Calculated properties

substitutional lanthanum on an nickel site in a-Ni50Ta50, unweighted average over sites; r²SCAN (remark: a learned potential made the glass); Bader charge of La: 0.52 e; Bader volume of La: 18.6 Å³; magnetic moment of La: 0 μB; distance from La to its nearest atom: 2.50 Å
La interstitial in a-Ta40W35Si25, inserted into the largest voids, then relaxed, average over sites; r²SCAN (remark: a learned potential made the glass); Bader charge of La (at rest): 0.86 e; Bader volume of La (at rest): 19.6 Å³; magnetic moment of La (at rest): 0 μB; distance from La to its nearest atom (at rest): 2.74 Å
interstitial La atom in normal-density a-SiO2 generated by bond switching, q = +1, ensemble mean over amorphous models, lowest-energy site in each; r²SCAN (remark: the glass is a bond-switching model); Bader charge of La: 2.15 e; net spin moment: 0.0 μB